DFT results

Formula	Space group	Theory	Energy of mixing from CsF2 and RbF2 in the I4/mmm structure [meV/atom]
ordered Cs₀.₅Rb₀.₅F₂	Cmmm, No. 65	PET-MAD-S 1.6 (machine-learned potential)	8.053